{"compound": "a-Si₃N₄ with coverages of 4.3 nm⁻² for F and 4.3 nm⁻² for NH", "system": "etch step (*N)SiF3 + HCl(g) → *NH + SiClF3(g) (HCl breaking the last Si-N back bond; once the site has reacted with 2 HF), at the Si that starts bonded to F at 1.57, F at 1.57, F at 1.58 and N at 1.68 Å, whose 1.68 Å bond breaks, 1.16 nm² cell", "method": "RPBE//r2SCAN+rVV10", "remark": "not checked against measurements; its edge-sharing tetrahedra may be unusually reactive; one patch of a glass that a learned potential made; one site of one small amorphous model; the reference surface relaxed to a lower form; the surface is metastable, as it has a lower form", "ΔE (separated reactants → separated products) [eV]": -0.28, "energy of reaction from infinitely separated reactants to surface-bound products prior to desorption [eV]": -0.08, "energy required to desorb the volatile reaction product [eV]": -0.20}
{"compound": "amorphous gallium-zinc oxide (1:1 Ga:Zn)", "system": "Ga atom (bonded to 4 O; 3.85 Å from the defect) at an O vacancy (charge 0; the missing O was bonded to 3 Ga; nearest metals Ga at 1.5 Å, Ga at 1.7 Å, Ga at 2.7 Å, Zn at 3.1 Å and Zn at 3.2 Å)", "method": "r2SCAN", "remark": "not checked against measurements; a learned potential made the glass; with the core hole its sign may differ", "initial-state chemical shift of the Ga 1s binding energy from its mean in the defect-free film [eV]": -0.57, "defect-induced initial-state shift in the Ga 1s binding energy of the same atom [eV]": -0.26}
{"compound": "the gas-phase reaction Hf(CH3)2Cp2 + Si(NH2)4 → Hf(NHSi(NH2)3)(CH3)Cp2 + CH4", "system": "second reactant: a molecular model of an amino group; surface modeled: silicon nitride", "method": "transition-state theory with Eckart tunneling on r2SCAN-D4//ωB97X-D3(BJ)", "remark": "not checked against measurements", "base-10 logarithm of the limiting high-pressure rate constant k∞ in cm³ molecule⁻¹ s⁻¹ at 100 °C": -23.9, "base-10 logarithm of the limiting high-pressure rate constant k∞ in cm³ molecule⁻¹ s⁻¹ at 200 °C": -22.5, "base-10 logarithm of the limiting high-pressure rate constant k∞ in cm³ molecule⁻¹ s⁻¹ at 300 °C": -21.6, "base-10 logarithm of the limiting high-pressure rate constant k∞ in cm³ molecule⁻¹ s⁻¹ at 400 °C": -20.8}
{"compound": "dissociation of adsorbed SiClF into SiF* and Cl* on Si-terminated NbSi₂(101̄2)", "method": "harmonic transition-state theory on r2SCAN+rVV10//rev-vdW-DF2", "remark": "the same calculation in rev-vdW-DF2 missed its lab check on barriers", "log10 of the forward rate constant in s⁻¹ at 200 °C": 9.5, "log10 of the forward rate constant in s⁻¹ at 300 °C": 10.0, "log10 of the forward rate constant in s⁻¹ at 400 °C": 10.4, "log10 of the reverse rate coefficient in s⁻¹ per surface site at 300 °C, for unit coverages of the reacting species": 3.2}